Calculated properties

crystal	space group	theory	result
Rb<sub>2</sub>AsF<sub>5</sub>	Cmcm	DFT (r2SCAN)	electron mass (along a) 1.0 m_e; electron mass (along b) 1.8 m_e; electron mass (along c) 2.5 m_e
Sr<sub>2</sub>MnZrSe<sub>5</sub>	Cmc2<sub>1</sub>	r²SCAN+rVV10	electron mass (along a) 0.23 m_e; electron mass (along c) 1.3 m_e; electron mass (along b) 9.9 m_e
K<sub>5</sub>AtCl<sub>4</sub>	R-3m	r²SCAN+rVV10	electron mass (in the ab plane) 0.42 m_e; electron mass (along c) 0.40 m_e
C14H12BrNO4	C2	r²SCAN+rVV10	electron mass (at 3° from [10−1]) 7.9 m_e; electron mass (at 10° from [101]) 16 m_e; electron mass (along b) 23 m_e
LiBiB<sub>2</sub>O<sub>5</sub>	C2/c	DFT (r2SCAN)	electron mass (at 10° from [101]) 0.50 m_e; electron mass (along [10−1]) 0.86 m_e; electron mass (along b) 4.2 m_e
La<sub>4</sub>NS<sub>3</sub>Cl<sub>3</sub>	P6<sub>3</sub>mc	DFT (r2SCAN)	electron mass (in the ab plane) 10 m_e; electron mass (along c) 2.2 m_e
CaSnSi4O10	P4/ncc, tetragonal	DFT (r2SCAN)	electron mass (in the ab plane) 0.92 m_e; electron mass (along c) 0.84 m_e
LaGaSe<sub>2</sub>	P2<sub>1</sub>/m	r²SCAN+rVV10	electron mass (along b) 0.33 m_e; electron mass (at 2° from a) 0.34 m_e; electron mass (at 2° from the normal to the ab plane) 0.52 m_e